Computed values

t-HfO2 (001) slab in vacuum (P42/nmc, 4 cation layers), Miller indices refer to a 3.6 × 3.6 × 5.2 Å cell, 2 O per 25 Å² cell on each surface replaced by 2 F each; r2SCAN+rVV10 (remark: not checked against measurements; the film left that phase as it relaxed, and what it became depends on the search); surface excess energy per unit area, averaged over the top and bottom surfaces and referenced to the crystal and free HF and H2O at 0 K: -1.332 J m-2; relative energy (references: monoclinic P21/c bulk, free HF and free H2O, 0 K): -400.8 meV per cation; reaction energy relative to the bare film per O replaced by 2 F, consuming HF and releasing H2O (negative if favorable): -2.448 eV; unsigned vacuum potential jump ΔV_vac between opposite faces: 0.01 eV
free-standing (111) slab of polar orthorhombic (Pca21) ZrO2 with 5 cation layers, polar axis: c, cell: 1x2 (92 Å²), adsorbates: OH⁻ (positive face) and H⁺ (negative face), pairs per cell: 3; PBEsol on r2SCAN+rVV10 geometries (remark: not checked against measurements; includes the effect of the field from its faces' net charge); slab energy in excess of the bulk crystal and free H2O at 0 K, divided by the total area of both surfaces: 0.832 J m-2; relative energy ΔE taking the bulk m-phase (P21/c) and isolated H2O at 0 K as zero: 289.9 meV per cation; E(products) − E(reactants) per pair of charges put on the faces when the bare slab takes up H2O: -1.748 eV
free-standing (001) slab of polar orthorhombic (Pca21) Hf0.5Zr0.5O2 with 8 cation layers, polar axis ∥ c, alternating Hf/Zr planes, 2 × (O → 2 F) per face per 26 Å², +/− faces from as-cut P; HSE06 on r2SCAN+rVV10 geometries (remark: not checked against measurements; the film left that phase as it relaxed, and what it became depends on the search); surface excess energy per unit area, averaged over the top and bottom surfaces and referenced to the crystal and free HF and H2O at 0 K: -1.583 J m-2; relative energy (references: monoclinic P21/c bulk, free HF and free H2O, 0 K): -259.5 meV per cation; electron potential energy in vacuum outside the positive polar surface minus that outside the negative one: 0.00 eV